Calculated properties

* YScV2O8 (space group I-4m2): r2SCAN meta-GGA (remark: without LO-TO splitting) top optical phonon 941 cm-1